Formula; System; Method; Remark; ¹¹⁵In isotropic hyperfine constant [MHz]; ¹¹⁵In dipolar hyperfine coupling T (A∥ = A_iso + 2T) [MHz]
bixbyite In2O3; Tc atom occupying an In lattice site (Tc_In), charge +3, spin 1/2, on the In site with 6 O at a mean 2.19 Å, about C2 symmetry, nucleus: In with 5 O at 2.08 to 2.20 Å, 3.48 Å from the atom with the most spin, mean of 2 alike; r2SCAN on HSE06 geometries; the isotropic part lacks core polarization; 27.5; 0.72